First-principles data

Compound & System & Theory & Remark & Result \\
\hline
NHNH* dissociation to 2 NH* on the Hf/N termination of HfN(100) & - & harmonic transition-state theory on optB88-vdW//rev-vdW-DF2 & the same calculation in rev-vdW-DF2 missed its lab check on barriers; the program warned about an electronic state & log10 of the forward rate constant in s⁻¹ (200 °C) 2.8; log10 of the forward rate constant in s⁻¹ (300 °C) 4.6; log10 of the forward rate constant in s⁻¹ (400 °C) 5.9; log10 of the backward rate constant in s⁻¹ (300 °C, per site at unit coverages) -2.7; log10 of the reaction probability per collision from the gas (300 °C) 0.0 \\
the reaction MoO2Cl2* + H* → MoO2Cl* + HCl* on Mo(110) precovered with 5.3 H per nm² & 1.12 nm² cell & harmonic transition-state theory on r²SCAN+rVV10//rev-vdW-DF2 & the same calculation in rev-vdW-DF2 missed its lab check on clean surfaces' barriers; it may split as it lands; only an estimate, as no saddle converged; may be too fast, as any rise to the separated fragments isn't counted & log10 of the forward rate constant in s⁻¹ (200 °C, per site at unit coverages) -18.0; log10 of the forward rate constant in s⁻¹ (300 °C, per site at unit coverages) -12.2; log10 of the forward rate constant in s⁻¹ (400 °C, per site at unit coverages) -8.1 \\
step Si3H8* + I* → SiH3SiH2SiH2* + HI* on NbSi2(10-12) with Si termination & - & harmonic transition-state theory on RPBE//rev-vdW-DF2 & no saddle was found on the path & log10 of the forward rate constant in s⁻¹ (200 °C, per site at unit coverages) -0.6; log10 of the forward rate constant in s⁻¹ (300 °C, per site at unit coverages) 2.2; log10 of the forward rate constant in s⁻¹ (400 °C, per site at unit coverages) 4.1; log10 of the backward rate constant in s⁻¹ (300 °C, per site at unit coverages) 9.1 \\
Cl atom transfer from adsorbed SiCl3N(CH3)2 to the Si-terminated CoSi2(111) surface, leaving SiCl2N(CH3)2* & - & harmonic transition-state theory on rev-vdW-DF2 & this method missed its lab check on barriers & log10 of the forward rate constant in s⁻¹ (200 °C) 2.9; log10 of the forward rate constant in s⁻¹ (300 °C) 4.4; log10 of the forward rate constant in s⁻¹ (400 °C) 5.5; log10 of the backward rate constant in s⁻¹ (300 °C, per site at unit coverages) -3.8; log10 of the reaction probability per collision from the gas (300 °C) -8.1 \\
H atom transfer from adsorbed SiH3I to the Si-terminated NiSi2(111) surface, leaving SiH2I* & - & harmonic transition-state theory on rev-vdW-DF2 & this method missed its lab check on barriers & log10 of the forward rate constant in s⁻¹ (200 °C) 7.8; log10 of the forward rate constant in s⁻¹ (300 °C) 8.5; log10 of the forward rate constant in s⁻¹ (400 °C) 9.1; log10 of the backward rate constant in s⁻¹ (300 °C, per site at unit coverages) 2.1; log10 of the reaction probability per collision from the gas (300 °C) -4.0 \\
the reaction SiHF3* → SiF3* + H* on Rh(111) & - & harmonic transition-state theory on rev-vdW-DF2 & this method missed its lab check on barriers; it probably has a faster way to split; no saddle was found on the path & log10 of the forward rate constant in s⁻¹ (200 °C) 12.7; log10 of the forward rate constant in s⁻¹ (300 °C) 12.8; log10 of the forward rate constant in s⁻¹ (400 °C) 12.9; log10 of the backward rate constant in s⁻¹ (300 °C, per site at unit coverages) 1.6; log10 of the reaction probability per collision from the gas (300 °C) -0.8 \\
splitting of adsorbed cyclo[CH(SiH)CHCHCHCH] into adsorbed Cp and adsorbed SiH on the Co/Si-terminated (100) facet of CoSi & - & harmonic transition-state theory on r²SCAN+rVV10//rev-vdW-DF2 & the same calculation in rev-vdW-DF2 missed its lab check on barriers; the slab's lower magnetic state isn't used & log10 of the forward rate constant in s⁻¹ (200 °C) 4.9; log10 of the forward rate constant in s⁻¹ (300 °C) 6.5; log10 of the forward rate constant in s⁻¹ (400 °C) 7.7; log10 of the backward rate constant in s⁻¹ (300 °C, per site at unit coverages) 8.8 \\
reaction Ru(Me-amd)* → Ru* + Me-amd* on Al-terminated RuAl(100) & Me-amd: N,N'-dimethylacetamidinate & harmonic transition-state theory on optB88-vdW//rev-vdW-DF2 & the same calculation in rev-vdW-DF2 missed its lab check on barriers & log10 of the forward rate constant in s⁻¹ (200 °C) 7.1; log10 of the forward rate constant in s⁻¹ (300 °C) 7.9; log10 of the forward rate constant in s⁻¹ (400 °C) 8.4; log10 of the backward rate constant in s⁻¹ (300 °C, per site at unit coverages) 0.1 \\
the reaction Al(C2H5)(Cp)* → Al(C2H5)* + (Cp)* on Al/Rh-terminated RhAl(110) & - & harmonic transition-state theory on rev-vdW-DF2 & this method missed its lab check on barriers & log10 of the forward rate constant in s⁻¹ (200 °C) 10.5; log10 of the forward rate constant in s⁻¹ (300 °C) 11.0; log10 of the forward rate constant in s⁻¹ (400 °C) 11.4; log10 of the backward rate constant in s⁻¹ (300 °C, per site at unit coverages) 10.1 \\
fragmentation Ta(NH2)Br(a) → TaBr(a) + NH2(a) on (10-11)-oriented ε-TaN with nitrogen termination & - & harmonic transition-state theory on rev-vdW-DF2 & this method missed its lab check on barriers & log10 of the forward rate constant in s⁻¹ (200 °C) 5.6; log10 of the forward rate constant in s⁻¹ (300 °C) 6.9; log10 of the forward rate constant in s⁻¹ (400 °C) 7.8; log10 of the backward rate constant in s⁻¹ (300 °C, per site at unit coverages) 6.5 \\
elementary step CCHCHCHCHC_ad → 2 CHCHC_ad on Si-terminated Mo3Si(110) & - & harmonic transition-state theory on rev-vdW-DF2 & this method missed its lab check on barriers & log10 of the forward rate constant in s⁻¹ (200 °C) 1.2; log10 of the forward rate constant in s⁻¹ (300 °C) 3.3; log10 of the forward rate constant in s⁻¹ (400 °C) 4.8; log10 of the backward rate constant in s⁻¹ (300 °C, per site at unit coverages) -2.1 \\
bond cleavage in MoO2Br* yielding MoO2* and Br* on the Mo/N-terminated (001) facet of β-phase Mo2N & - & harmonic transition-state theory on optB88-vdW//rev-vdW-DF2 & the same calculation in rev-vdW-DF2 missed its lab check on barriers; the barrier may be too low, as DFT didn't follow the whole path & log10 of the forward rate constant in s⁻¹ (200 °C) 6.6; log10 of the forward rate constant in s⁻¹ (300 °C) 7.6; log10 of the forward rate constant in s⁻¹ (400 °C) 8.4; log10 of the backward rate constant in s⁻¹ (300 °C, per site at unit coverages) 2.3 \\